[GGA-PBEsol] BiNbO4 (bismuth niobium oxide) (C2/c, no. 15), +0.75% biaxial strain in the (010) plane: strain energy = 1.200 meV/atom, mean in-plane stress σ∥ (positive = tensile) = 2.122 GPa
[HSE06 hybrid DFT] Hf-Fe-Pt compound Hf4Fe3Pt (P4/mmm, no. 123): computed band gap = 0.00 eV
[HSE06 hybrid DFT] Te2SeSO8 (Cm, no. 8), -1.6% uniaxial strain along [100]: computed band gap = 4.20 eV
[r²SCAN+D3(BJ)] Zr2TiS4Se2 (P3m1), +3% uniaxial strain along [11-20], other dimensions held: computed band gap = 0.25 eV
[r2SCAN meta-GGA] Ca3ScNSb2 (Immm, no. 71), +1% uniaxial strain along [010]: cell volume per atom = 24.5 Å3/atom
[SevenNet-l3i5 (machine-learned potential)] SrAu2GeTe4 (I222, no. 23) (remark: doubtful: it relaxed to a cell whose proportions differ from the given one's by over 8%): K0 = 21 GPa
[OFR2] D022 Ni3Al: formation energy per atom = -0.39 eV/atom; vs experiment: Ni3Al (L1_2, Pm-3m): formation enthalpy -37.5 kcal/mol
[r2SCAN meta-GGA] Fr2ZnCdAs2 (francium zinc cadmium arsenide) (P-6m2, no. 187), +1.5% biaxial strain in the (0001) plane: computed band gap = 0.00 eV